## (100)-oriented orthorhombic SrBiO₂Cl surface in #63, slab thickness = 5.7 Å
PBE+D3(BJ) results
conduction band minimum below the vacuum level: 3.83 eV

## (112̄0)-oriented trigonal Sn₂GeSeTe₂ surface in #156, slab thickness = 8.5 Å
HSEsol results
conduction band minimum below the vacuum level: 4.00 eV

## (112̄0)-oriented trigonal In₂AlP₂As surface in #156, slab thickness = 6.2 Å
GGA-PBE results
conduction band minimum below the vacuum level: 4.63 eV

## (110)-oriented chalcopyrite AgGaS₂ surface in #122, slab thickness = 12.0 Å
rSCAN results
conduction band minimum below the vacuum level: 4.26 eV

## (001)-oriented orthorhombic InCl surface in #63, slab thickness = 11.3 Å
GGA-PBEsol results
conduction band minimum below the vacuum level: 3.39 eV

## Cu2O in Pn-3m, (111) surface, 9.8 Å film
PBE+rVV10L results
conduction band minimum below the vacuum level: 4.32 eV
lab value: Cu2O (cuprite, Pn-3m): electron affinity 3.3 eV (approximate)

## (112̄0)-oriented wurtzite InSb surface, slab thickness = 6.9 Å
GGA-PBEsol results
conduction band minimum below the vacuum level: 4.30 eV
lab value: InSb (phase not stated): electron affinity 4.59 eV (77 K)

## α-PbO, two-dimensional structure, 2-layer-thick film
HSE06@PBE results
conduction band minimum below the vacuum level: 2.16 eV

## AuYS2 in P3m1, (11-20) surface, 11.0 Å film
revPBE results
conduction band minimum below the vacuum level: 3.25 eV

## (010)-oriented orthorhombic AgTlTe surface in #62, slab thickness = 9.9 Å
GGA-PBEsol results
conduction band minimum below the vacuum level: 3.59 eV

## trigonal ordered GaTe₀.₅Se₀.₅ in #156, two-dimensional structure, layer count 1
PBE+D3(BJ) results
remark: doubtful
conduction band minimum below the vacuum level: 4.17 eV

## Cu2SnS3 in Cc, (010) surface, 17.1 Å film
HSE results
conduction band minimum below the vacuum level: 4.74 eV

## monoclinic In₆Se₅S in #8, two-dimensional structure, 2-layer-thick film
vdW-DF-cx results
remark: doubtful
conduction band minimum below the vacuum level: 4.62 eV

## (101̄1)-oriented T2-MgAl₂C₂ surface, slab thickness = 5.2 Å
PBEsol+D3 results
conduction band minimum below the vacuum level: 2.34 eV

## (112̄0)-oriented rhombohedral LiGaTe₂ surface in #160, slab thickness = 6.5 Å
GGA-PBEsol results
conduction band minimum below the vacuum level: 4.38 eV

## GeSn2S3Se3 in Cm, sheet, 2 layers
r²SCAN results
remark: doubtful
conduction band minimum below the vacuum level: 5.31 eV

## (010)-oriented orthorhombic ordered Ge₀.₅Si₀.₅O₂ surface in #65, slab thickness = 12.3 Å
HSE06@PBE results
conduction band minimum below the vacuum level: 4.93 eV

## (112̄0)-oriented WZ AlAs surface, slab thickness = 10.0 Å
GGA-PBE results
conduction band minimum below the vacuum level: 3.91 eV
lab value: AlAs (F-43m): electron affinity 3.5 eV (300 K)

## Zn2SSe in Pmc21, (010) surface, 13.7 Å film
PBE0@PBE results
conduction band minimum below the vacuum level: 3.42 eV

## zabuyelite (Li₂CO₃), (001) slab, slab thickness = 8.7 Å
PBE0@PBE results
conduction band minimum below the vacuum level: 0.45 eV

## (010)-oriented diaspore-type HGaO₂ surface, slab thickness = 7.4 Å
HSE06@PBE results
conduction band minimum below the vacuum level: 3.71 eV

## (110)-oriented B1 RbH surface, slab thickness = 4.2 Å
GGA-PBEsol results
conduction band minimum below the vacuum level: 0.88 eV

## (110)-oriented zinc blende BAs surface, slab thickness = 16.9 Å
PBE+D3(BJ) results
conduction band minimum below the vacuum level: 4.77 eV

## (101̄0)-oriented layered hexagonal AlN surface, slab thickness = 8.6 Å
PBE+D3 results
conduction band minimum below the vacuum level: 3.01 eV
lab value: AlN (phase not stated): electron affinity 1.9 eV (clean surface, approximate)